DFT results

CrMnCuAu (space group I-4m2, tetragonal) by r²SCAN+SOC → Mn orbital magnetic moment (spin quantization axis along c) 0.009 μB, m_L(Cr) with spins along the a direction -0.014 μB, m_L(Mn) with spins along the a direction 0.006 μB
HfMnRh4Zn2 (space group P4/mmm, tetragonal) by r²SCAN+SOC → m_orb(Mn) for M ∥ b 0.025 μB, m_L(Mn) with spins along the a direction 0.026 μB
SrCr(AsO4)2 (space group C2/m, monoclinic) by r²SCAN+SOC → orbital moment of Cr with magnetisation in the [1 −0.06 0.87] direction -0.042 μB, orbital moment of Cr with magnetisation in the [−0.74 −0.05 1] direction -0.029 μB
Zr6MnS2 (space group P-62m) by r²SCAN+SOC → orbital magnetic moment of manganese with spins along [120] 0.002 μB, Mn orbital magnetic moment (spin quantization axis along c) 0.002 μB
CaFe2O4 (space group Cmcm, orthorhombic) by r²SCAN+SOC → Fe orbital magnetic moment (spin quantization axis along c) 0.018 μB, orbital moment of Fe with magnetisation in the [1 0.64 0] direction 0.017 μB
YMg14Mn (space group P-6m2, hexagonal) by r²SCAN+SOC → Mn orbital magnetic moment (spin quantization axis along c) 0.014 μB, m_L(Y) with spins along the a direction -0.005 μB, m_L(Mn) with spins along the a direction 0.013 μB
Bi2ZnFeO6 (space group R3) by r²SCAN+SOC → orbital moment of Fe with magnetisation in the [0.17 1 0] direction 0.017 μB, orbital moment of Fe with magnetisation in the [1 0.36 0.07] direction 0.016 μB
Hg3MnTe4 (space group P-43m, cubic) by r²SCAN+SOC → Mn orbital magnetic moment (spin quantization axis along c) 0.023 μB, m_L(Mn) with spins along the a direction 0.022 μB
LaMn6Sn4Ge2 (space group P6/mmm, hexagonal) by r²SCAN+SOC → Mn orbital magnetic moment (spin quantization axis along c) 0.016 μB, Ge orbital magnetic moment (spin quantization axis along c) 0.003 μB, m_L(La) with spins along the a direction -0.011 μB, m_L(Mn) with spins along the a direction 0.017 μB, m_L(Ge) with spins along the a direction -0.001 μB
V3W2Cr (space group Cmmm, orthorhombic) by r²SCAN+SOC → m_L(W) with spins along the a direction -0.004 μB, m_L(Cr) with spins along the a direction -0.016 μB
CrMn2SnN (space group P4/mmm, tetragonal) by r²SCAN+SOC → Cr orbital magnetic moment (spin quantization axis along c) 0.003 μB, Mn orbital magnetic moment (spin quantization axis along c) 0.006 μB, m_L(Cr) with spins along the a direction -0.015 μB, m_L(Mn) with spins along the a direction 0.017 μB
CrNi5Sb (space group P4/mmm, tetragonal) by r²SCAN+SOC → Cr orbital magnetic moment (spin quantization axis along c) 0.014 μB, orbital magnetic moment of chromium with spins along [110] 0.012 μB
RhPd14Pt (space group Amm2) by r²SCAN+SOC → Rh orbital magnetic moment (spin quantization axis along c) 0.104 μB, Pt orbital magnetic moment (spin quantization axis along c) 0.208 μB, m_L(Rh) with spins along the a direction 0.109 μB, m_L(Pt) with spins along the a direction 0.190 μB
HfCoRhPt (space group Pmmm) by r²SCAN+SOC → Rh orbital magnetic moment (spin quantization axis along c) 0.022 μB, Pt orbital magnetic moment (spin quantization axis along c) 0.010 μB
Nb2Mn3Pt (space group R-3m, rhombohedral) by r²SCAN+SOC → orbital moment of Nb with magnetisation in the [0.50 1 −0.17] direction -0.004 μB, orbital moment of Mn with magnetisation in the [0.50 1 −0.17] direction 0.024 μB
Mn2AuC (space group P63/mmc, hexagonal) by r²SCAN+SOC → Mn orbital magnetic moment (spin quantization axis along c) 0.013 μB, C orbital magnetic moment (spin quantization axis along c) 0.000 μB, m_L(Mn) with spins along the a direction -0.012 μB, m_L(C) with spins along the a direction -0.002 μB